Simulation summary

* CaY2Au4Zn [#166]: r²SCAN interband ε2 (0.5 eV) 90, interband ε2 (0.75 eV) 55, interband ε2 (1 eV) 35, interband ε2 (1.25 eV) 24, interband ε2 (1.5 eV) 14, interband ε2 (2 eV) 10
* YNbON2 [#26]: r2SCAN + SOC valence spin splitting 2 meV, conduction spin splitting 0.00 meV, conduction spin splitting coefficient α 0.12 eV Å